DFT results

## NbMoB [Cmcm]
PET-OMat-S (machine-learned potential) results
polycrystalline shear modulus in the Voigt-Reuss-Hill approximation: 141.3 GPa
E_VRH: 356.7 GPa
VRH Poisson's ratio: 0.263
longitudinal sound velocity v_l (polycrystalline): 7.184 km s⁻¹
polycrystalline shear wave velocity: 4.076 km s⁻¹
Debye temperature from elastic constants: 573.9 K

## SrMg5P4 [P-3m1]
HSEsol results
calculated energy gap: 1.82 eV